{"compound": "wurtzite GaN", "space_group": "P63mc", "system": "Sn on Ga's site next to a vacancy of N, charge +1, spin 1/2, about C1 symmetry, nucleus: Ga with 4 N at 1.93 to 1.95 Å, 6.51 Å from the atom with the most spin", "method": "hybrid DFT (HSE06)", "remark": "the isotropic part lacks core polarization", "⁶⁹Ga isotropic hyperfine coupling [MHz]": 47.5, "⁶⁹Ga anisotropic hyperfine parameter b (A∥ = a + 2b) [MHz]": 2.23}